First-principles data

[SevenNet-0 (machine-learned potential)] Ti₅MoCo₄ (P4/mmm, tetragonal): isotropic shear modulus μ (Hill approximation) = 20.15 GPa, Young's modulus (Voigt–Reuss–Hill average) = 58.21 GPa, elastic constant C11 = 211.0 GPa, elastic constant C12 = 158.8 GPa, elastic constant C13 = 156.8 GPa, elastic constant C33 = 200.0 GPa
[TASK] CsGaTe₂ (Ama2, orthorhombic): orientationally averaged effective hole mass (harmonic average) = 1.011 m_e
[r²SCAN] Zr₃NbFe₂ (P4/mmm, tetragonal): formation energy per atom = 0.07 eV atom⁻¹
[PET-MAD-S 1.6 (machine-learned potential)] In5GaP4Sb2 (Pmm2): formation energy per atom = -0.29 eV atom⁻¹
[HSE] Ti₂PtNiCu₂Al₂ (P4̄m2, tetragonal): K0 = 168 GPa
[AM05] BaPb₃S₄ (P4/mmm, tetragonal) (remark: doubtful: the cell is unstable against strain in DFT): isotropic shear modulus μ (Hill approximation) = 28.03 GPa, Young's modulus (Voigt–Reuss–Hill average) = 71.87 GPa, elastic constant C11 = 94.97 GPa, elastic constant C12 = 56.52 GPa, elastic constant C13 = 16.15 GPa, elastic constant C33 = 127.7 GPa
[r²SCAN] YGa₂AlN₄ (I4̄, tetragonal): me* = 0.26 m_e
[HSE] MnRh (Pm-3m), spins 120° spiral: computed band gap Eg = 0.00 eV